Calculated properties

With DFT-r2SCAN, we obtain for the Ge_Ti defect in rutile TiO2 (space group P4_2/mnm, no. 136) a d_NN(Ge–O) at q = +1 of 1.88 Å, a distance of the Ge atom from the lattice site, charge +1 of 0.04 Å, a d_NN(Ge–O) at q = 0 of 1.89 Å and a distance of the Ge atom from the lattice site, charge 0 of 0.00 Å.

With DD-RSH-CAM, we obtain for the Ge_W defect in WO3 (space group P2_1/c, no. 14) a d_NN(Ge–O) at q = -2 of 1.78 Å and a distance of the Ge atom from the lattice site, charge -2 of 0.06 Å.